{"compound": "Fe3Pb4Ru", "space_group": "No. 146", "method": "PET-OMat-S (machine-learned potential)", "remark": "doubtful: it relaxed to a cell whose proportions differ from the given one's by over 8%", "formation enthalpy [eV atom⁻¹]": 0.56}
{"compound": "In4S3Se3", "space_group": "No. 10", "method": "LDA", "formation enthalpy [eV atom⁻¹]": -0.57}
{"compound": "AsGaN4Y2", "space_group": "No. 6", "method": "PBE", "remark": "doubtful: it includes the strain energy of another functional's geometry", "formation enthalpy [eV atom⁻¹]": -0.65}
{"compound": "N2TaV", "space_group": "No. 164", "method": "MACE-MPA-0 (machine-learned potential)", "formation enthalpy [eV atom⁻¹]": -0.92}
{"compound": "Ge2LiN3", "space_group": "No. 36", "method": "PET-OMAD-S (machine-learned potential)", "formation enthalpy [eV atom⁻¹]": -0.47}
{"compound": "HfNiPZr", "space_group": "No. 11", "method": "MACE-MPA-0 (machine-learned potential)", "formation enthalpy [eV atom⁻¹]": -0.98}
{"compound": "In2SSe", "space_group": "No. 187", "method": "r2SCAN+rVV10", "formation enthalpy [eV atom⁻¹]": -0.69}
{"compound": "Bi2Cu4Na", "space_group": "No. 166", "method": "MACE-MPA-0 (machine-learned potential)", "remark": "doubtful: it relaxed to a cell whose proportions differ from the given one's by over 8%", "formation enthalpy [eV atom⁻¹]": 0.00}